Simulation summary

* the gas-phase ion-pair formation e⁻ + NbF4Cl → NbF4⁺ + Cl⁻ + e⁻: PBE0-D3(BJ)//ωB97X-D3(BJ) (remark: not checked against measurements) thermodynamic threshold (T = 0 K) 8.26 eV
* I-loss channel forming BBrI⁻ in DEA to gaseous BBrI2: CCSD(T)//ωB97X-D3(BJ) (remark: not checked against measurements) thermodynamic threshold (T = 0 K) 1.43 eV